optB88-vdW on rev-vdW-DF2 geometries run on bare Ni(111) surface, ordered monolayer of the sulfonic acid C12H26O3S (R-SO3H → RSO3* + ½ H2, R = dodecyl), 3.21 molecules per nm², 1 per cell (remark: not checked against measurements; uncertain by about 0.2 μB) finished: coating-induced spin moment change of the ferromagnetic slab = 0.1 μB per molecule